DFT results

crystal & space group & case & method & result \\
\hline
Li$_{2}$Mn$_{3}$F$_{12}$ & P-1, triclinic & - & r2SCAN+U & atomic volume 11.9 A^3/atom \\
Li5Nd4LuSe2S8 & P1 & - & r2SCAN & shear modulus μ 16 GPa; elastic modulus (E) 43 GPa \\
NaSbO$_{2}$ & C2/c, monoclinic & - & DD-r2SCANH with spin-orbit coupling & E$_{g}$^dir − E$_{g}$ (DD-r2SCANH) 0.06 eV \\
Na$_{5}$Mg$_{3}$Mn$_{2}$Se$_{10}$ & C2/m, monoclinic & - & PBEsol & atomic volume 21.4 A^3/atom \\
Cs$_{4}$PdPb$_{4}$ & I-4, tetragonal & start: r²SCAN & G₀W₀@r2SCAN & minimum direct gap from r²SCAN-based G₀W₀ 0.63 eV; E$_{g}$,dir − E$_{g}$ (G0W0 on r2SCAN) 0.00 eV \\
ScCo4Si2 & P42/mnm & no spin & r2SCAN & atomic volume 12.2 A^3/atom \\
SmMnCoSiC & Cmc21 & - & r2SCAN & shear modulus μ 80 GPa; elastic modulus (E) 200 GPa \\
RbInSe$_{2}$ & C2/c, monoclinic & - & r2SCANh & magnetization M 0.00 μ_B/atom \\
SiHS & Fdd2, orthorhombic & spin-paired calculation & r2SCAN & mass per unit volume 1.65 g cm⁻³; E$_{coh}$ per atom 3.66 eV/atom \\
K$_{2}$LiScBr$_{6}$ & Fm-3m, cubic & - & r2SCAN+rVV10 & shear modulus μ 13 GPa; elastic modulus (E) 34 GPa \\
ZrS$_{3}$ & P2$_{1}$/m, monoclinic & - & r2SCAN+rVV10 & atomic volume 20.9 A^3/atom \\
NbCrGe & P-62m, hexagonal & spin-paired calculation & r2SCAN & mass per unit volume 8.26 g cm⁻³; E$_{coh}$ per atom 4.82 eV/atom; Fermi-level density of states 0.541 per eV per atom \\
Sr$_{2}$LaTaO$_{6}$ & P2$_{1}$/c, monoclinic & - & r2SCAN & formation energy per atom -3.37 eV/atom \\
hexagonal Li$_{3}$P & - & - & HSE06 & calculated band gap 1.29 eV \\
RbCdGeAs$_{2}$ & P-1, triclinic & - & HSE06 & calculated E$_{g}$^dir 1.44 eV \\
LiAgCoF$_{6}$ & P4$_{2}$nm, tetragonal & - & r2SCAN & mass per unit volume 4.47 g cm⁻³; ΔE vs. competing phases 29 meV atom⁻¹; E$_{coh}$ per atom 3.71 eV/atom \\
LuHO & P4/nmm, tetragonal & - & vdW-DF-cx & mass per unit volume 10.79 g cm⁻³; ΔE vs. competing phases -38 meV atom⁻¹ \\
LuZrNi4B & F-43m & - & r2SCAN & magnetization M 0.00 μ_B/atom \\
KTlTe2 & I4/mcm & - & HSE06 & calculated band gap 0.69 eV \\
Ba$_{9}$Ni & R3m, rhombohedral & - & r2SCAN & maximum local moment m$_{max}$ 0.13 μ_B; volume magnetization μ$_{0M}$ 0.00 T; abs(P(E$_{F}$)) 51 %; energy of the lowest non-ferromagnetic order relative to the ferromagnetic state 545 meV per magnetic atom \\
La$_{3}$PtAu$_{2}$As$_{3}$ & P-6m2, hexagonal & - & r2SCAN & atomic volume 23.5 A^3/atom \\
Cs$_{2}$GaAlH$_{4}$ & Pmc2$_{1}$, orthorhombic & - & r2SCAN & calculated band gap 1.17 eV \\
NaCdI$_{3}$ & Fmmm, orthorhombic & - & HSE06 & atomic volume 64.9 A^3/atom \\
Rb$_{3}$Ag$_{2}$F$_{11}$ & I4/mmm, tetragonal & - & r2SCAN & mass per unit volume 3.88 g cm⁻³; ΔE vs. competing phases -5 meV atom⁻¹; E$_{coh}$ per atom 2.98 eV/atom \\